{"compound": "methyl-functionalized amorphous SiO₂ (model of SiOCH) with 2.8 Si-CH₃/nm² and 1.4 OH/nm²", "system": "reaction O-H* + Ru(EtCp)(NC4H4) → O-Ru(NC4H4)* + EtCpH (Ru(EtCp)(NC4H4) = (ethylcyclopentadienyl)(pyrrolyl)ruthenium), 1.45 nm² cell, gas at 10 Pa", "method": "transition-state theory on optB88-vdW//r²SCAN+rVV10", "remark": "r2SCAN+rVV10 missed its lab check on sticking probabilities; a lower path may exist; one patch of a glass that a learned potential made; the slab may have a lower form; with estimated vibrations", "log10 of the rate constant of the reaction from the adsorbed state in s⁻¹ (250 °C)": -9.6}
{"compound": "a-Si₃N₄ surface bearing 4.3 NH₂ groups and 4.3 NH groups per nm²", "system": "reaction [C2H3O2]* + Hf(OiPr)4 → OiPr* + [C2H3O2]Hf(OiPr)3 (Hf(OiPr)4 = tetraisopropoxohafnium) at a full inhibitor layer of acetic acid (bound by AcOH + NH2* → C2H3O2* + NH3; 4.3 per nm²), 1.16 nm² cell, gas at 10 Pa", "method": "transition-state theory on ωB97M-V//r²SCAN+rVV10", "remark": "not checked against measurements; crowded by its periodic images; its edge-sharing tetrahedra may be unusually reactive; one patch of a glass that a learned potential made; the slab has a lower form; with estimated vibrations", "log10 of the rate constant of the reaction from the adsorbed state in s⁻¹ (250 °C)": -8.9}
{"compound": "pristine Ru(0001)", "system": "reaction Hf(NEtMe)4 → Hf(NEtMe)3* + NEtMe* (Hf(NEtMe)4 = tetrakis(ethylmethylamido)hafnium) at a full inhibitor layer of butanethiol (bound by BuSH → C4H9S* + ½ H2; 5.7 per nm²), less one molecule per cell,, 1.57 nm² cell, gas at 10 Pa", "method": "transition-state theory on rev-vdW-DF2//r²SCAN+rVV10", "remark": "not checked against measurements; from a constrained structure, not a true saddle; with estimated vibrations", "log10 of the rate constant of the reaction from the adsorbed state in s⁻¹ (250 °C)": -42.8}
{"compound": "amorphous HfO₂ surface bearing 6.7 OH groups per nm²", "system": "reaction MoO2Cl2 → MoO2Cl* + Cl* at a full inhibitor layer of acetylacetone (enol) (bound by Hacac + OH* → C5H7O2* + H2O; 3.3 per nm²), 1.19 nm² cell, gas at 10 Pa", "method": "transition-state theory on HSE06-D3(BJ)//r²SCAN+rVV10", "remark": "not checked against measurements; from a constrained structure, not a true saddle; one patch of a glass that a learned potential made; the top may be a constrained point on the way into the layer; with estimated vibrations", "log10 of the rate constant of the reaction from the adsorbed state in s⁻¹ (400 °C)": 5.4}
{"compound": "amorphous Al₂O₃ surface bearing 7.2 OH groups per nm²", "system": "reaction O-[C3H9Si]* + Mo(NMe2)4 → O-Mo(NMe2)3* + [C3H9Si]NMe2 (Mo(NMe2)4 = tetrakis(dimethylamido)molybdenum) at a full inhibitor layer of (dimethylamino)trimethylsilane (bound by SiMe3(NMe2) + H* → SiC3H9* + C2H7N; 2.7 per nm²), less one molecule per cell,, 1.11 nm² cell, gas at 10 Pa", "method": "transition-state theory on HSE06-D3(BJ)//r²SCAN+rVV10", "remark": "not checked against measurements; an unconfirmed saddle; one patch of a glass that a learned potential made; the slab has a lower form; with estimated vibrations", "log10 of the rate constant of the reaction from the adsorbed state in s⁻¹ (250 °C)": -13.2}